Calculated properties

r2SCAN meta-GGA predicts that a Ni5Si(010) slab (Pmmn) (10.9-Å-thick slab) has a work function of 4.38 eV.

DFT (PBEsol) gives La2Pd2Sn (P4/mbm) a bulk modulus of 85 GPa.

HSE06 hybrid DFT gives an AuAgNa2Te2(11-20) slab (P-6m2) (7.0-Å-thick slab) a calculated smallest direct gap of 2.268 eV.

r2SCAN meta-GGA predicts that Cu3AgCo3 (Cm) has a magnetic moment of 0.79 μB per atom.

SevenNet-l3i5 (machine-learned potential) predicts that CaScAu4 (P4/mmm) has an elastic constant C44 of 30.52 GPa, a Poisson's ratio (Hill average) of 0.359, a longitudinal speed of sound in a polycrystal of 3.086 km/s, a transverse speed of sound in a polycrystal of 1.445 km/s and an elastic Debye temperature of 177.8 K.

r2SCAN meta-GGA predicts that CuTiZr (Cm) has a density of states within about 0.4 eV of the Fermi level of 0.711 states/eV per atom.

HSE06 hybrid DFT predicts that Rh2Mg (P6_3/mmc) has a density of states within about 0.4 eV of the Fermi level of 0.498 states/eV per atom.

DFT-LDA predicts that a HgCd2S2Te(100) slab (Imm2) (12.9-Å-thick slab) has a calculated band gap of 0.91 eV.

DFT-LDA gives Ga2TiF8 (C2/m) (remark: doubtful) an electron effective mass of 2.64 electron masses.

SCAN+rVV10 gives Mg substituting for Bi in Bi2O2Te (I4/mmm) (25% Mg) a calculated widest gap near the Fermi level of 0.214 eV and a calculated gap between filled and empty levels of 0.000 eV.

r2SCAN+D3(BJ) gives CaRu2O6 (P-31m) a calculated band gap of 0.00 eV.

HSE06 hybrid DFT gives Rb2CaZn2SeS3 (Cm) an elastic Debye temperature of 243.0 K.